compound, theory, formation energy relative to the atom in crystalline Si [eV], energy change in the hop [eV]
"Si migration along the Si¹⁺–O–Si³⁺ path at the Si(110)/SiO2 interface under +3.2% strain (model C, across 29, ∠Si–O–Si = 144°)", PET-MAD (a learned potential), 2.24, 0.858
"germanium migration via Si³⁺–Si³⁺–O in a-SiO2 with an O vacancy (entry 5, d(Si–Si) = 2.32 Å, ∠Si–O–Si = 148°)", DFT-HSE06, 3.26, 1.13
"P jump between two O neighbors of Si⁴⁺ at a thick, +4.0%-strained (001) Si/SiO2 interface (structure F, around site 3, Si-O-Si = 122° and 130°)", PET-MAD (a learned potential), 4.05, -1.54